SiH$_3$Cl on MnP-type RhSi(011) (axes b < a < c), Si termination, precovered with 15.2 F per nm², in-plane cell area 1.58 nm²
functional: optB88-vdW//rev-vdW-DF2
remark: the same calculation in rev-vdW-DF2 missed its lab check on clean surfaces; the surface itself rearranges; the layer rearranges into a lower form than its reference; an adsorbed state may be short-lived; the layer has a lower arrangement that the search missed; may include a further rebuilding of the surface; the layer is metastable; the clean surface was searched harder than the layer; it binds differently on the clean surface
change in adsorption energy from the clean surface (positive if weaker): 0.19 eV